When CuCd2GaTe4 [I-42m, tetragonal] is calculated with PET-MAD-S 1.6 (machine-learned potential), the Voigt–Reuss–Hill shear modulus is 17.78 GPa, the VRH-averaged elastic modulus E is 47.02 GPa, the elastic stiffness c11 is 57.67 GPa, the elastic stiffness c12 is 35.37 GPa, the elastic stiffness c13 is 37.46 GPa and the elastic stiffness c33 is 60.28 GPa.